r²SCAN gives monoclinic Mg$_2$Ge$_3$O$_8$ [C2/m, #12] a Ge–O nearest-neighbor distance of 1.85 angstrom and a Mg–O nearest-neighbor distance of 1.97 angstrom.
HSE06 predicts that NH4PdCl3 [P-4m2] has a calculated direct band gap of 2.04 eV.